HSE06 run on β-gallium oxide in C2/m, No. 12, complex formed by a zinc dopant on a gallium site and a silicon dopant on a gallium site, minimum-energy configuration at every charge state (remark: the supercell may bias an open shell's anisotropy; not checked against measurements) finished: sensitivity of the defect formation energy to biaxial tensile strain in the (001) plane, charge state +1, electron chemical potential at the VBM = -44 meV/%, dE_f/dε (uniaxial stress ∥ [100], tensile ε > 0, q = +1, E_F = E_VBM) = -38 meV/%
r2SCAN run on alpha-alumina, complex formed by a zirconium dopant on an aluminum site and a lanthanum dopant on an aluminum site, minimum-energy configuration at every charge state (remark: the supercell may bias an open shell's anisotropy; not checked against measurements) finished: dE_f/dε for biaxial strain in the (001) plane, tension positive, q = 0 = -1018 meV/%, slope of defect formation energy vs. axial tensile strain, uniaxial stress in the [100] direction, q = 0 = -359 meV/%
r2SCAN run on HfZrO4 in Pc, Al on Zr's site next to Ti on Hf's site, an ordered alloy, in its lowest form at each charge (remark: the supercell may bias an open shell's anisotropy; not checked against measurements) finished: sensitivity of the defect formation energy to biaxial tensile strain in the (001) plane, charge state -2, electron chemical potential at the VBM = 30 meV/%, dE_f/dε (uniaxial stress ∥ [100], tensile ε > 0, q = -2, E_F = E_VBM) = -10 meV/%
DD-r2SCAN run on monoclinic ZrO2 in P21/c, Mo on Zr's site, in its lowest form at each charge (remark: the supercell may bias an open shell's anisotropy; not checked against measurements) finished: dE_f/dε for biaxial strain in the (001) plane, tension positive, q = 0 = 51 meV/%, slope of defect formation energy vs. axial tensile strain, uniaxial stress in the [100] direction, q = 0 = 9 meV/%